Simulation summary

1. orthorhombic Ca3Ti2O7 in Cmc21, H_i: the study of a defect in HSE06 (with r2SCAN's lattice and size correction) interstitial hydrogen's donor level below the conduction-band bottom, by HSE06 0.17 eV, defect's acceptor level by HSE06, above the valence-band top 3.91 eV, defect's deepest level by HSE06, from the nearer band edge 0.17 eV, formation energy of interstitial H⁺ at the valence-band top, from H2 gas, by HSE06 -2.18 eV
2. monoclinic ordered NaIn0.4Ga0.6O2 in C2/m, H_i: the study of a defect in HSE06 (with r2SCAN+rVV10's lattice and size correction) interstitial hydrogen's donor level below the conduction-band bottom, by HSE06 0.15 eV, defect's acceptor level by HSE06, above the valence-band top 4.17 eV, defect's deepest level by HSE06, from the nearer band edge 0.15 eV, formation energy of interstitial H⁺ at the valence-band top, from H2 gas, by HSE06 -1.47 eV
3. Al2Ge5O13 in C2/c, interstitial H: a hydrogen-like model (on r2SCAN+rVV10's band mass) (remark: a hydrogen-like estimate) interstitial hydrogen's donor level below the conduction-band bottom, by HSE06 0.03 eV, defect's deepest level by HSE06, from the nearer band edge 0.03 eV
4. monoclinic Na3InGa2O6 in C2/m, H_i: the study of a defect in HSE06 (with r2SCAN+rVV10's lattice and size correction) interstitial hydrogen's donor level below the conduction-band bottom, by HSE06 0.33 eV, defect's acceptor level by HSE06, above the valence-band top 4.14 eV, defect's deepest level by HSE06, from the nearer band edge 0.33 eV, formation energy of interstitial H⁺ at the valence-band top, from H2 gas, by HSE06 -1.42 eV
5. cation-ordered wurtzite Zn3WN4, H_i: the study of a defect in HSE06 (with r2SCAN+rVV10's lattice and size correction) interstitial hydrogen's donor level below the conduction-band bottom, by HSE06 1.24 eV, defect's acceptor level by HSE06, above the valence-band top 2.72 eV, defect's deepest level by HSE06, from the nearer band edge 1.24 eV, formation energy of interstitial H⁺ at the valence-band top, from H2 gas, by HSE06 -0.44 eV
6. orthorhombic K2Sn3O7 in Pnma, H_i: a hydrogen-like model (on r2SCAN's band mass) (remark: a hydrogen-like estimate) interstitial hydrogen's donor level below the conduction-band bottom, by HSE06 0.06 eV, defect's deepest level by HSE06, from the nearer band edge 0.06 eV
7. orthorhombic Li2HgSiO4 in Pmn21, H_i: a hydrogen-like model (on r2SCAN's band mass) (remark: a hydrogen-like estimate) interstitial hydrogen's donor level below the conduction-band bottom, by HSE06 0.06 eV, defect's deepest level by HSE06, from the nearer band edge 0.06 eV